Calculated properties

| Compound | Symmetry | Method | E$_{form}$ [eV atom⁻¹] |
|---|---|---|---|
| Y2AgNiO5 | P3 | r2SCAN+U | -2.48 |
| Zr$_5$GaBi | No. 139 | DFT-r2SCAN | -0.37 |
| MgAl2TiO6 | P21/c | DFT-r2SCAN | -3.23 |
| AuTaSbS$_5$ | No. 12 | r2SCAN+rVV10 | -0.56 |
| Ni$_2$SbP | No. 51 | r2SCAN+rVV10 | -0.33 |
| AuCrF3 | C2/m | r2SCAN+U | -2.22 |
| alpha-Co$_2$P$_2$O$_7$ | - | r2SCAN+U | -2.13 |
| Ho$_2$CrO$_2$S$_4$ | No. 11 | r2SCAN+rVV10 | -2.25 |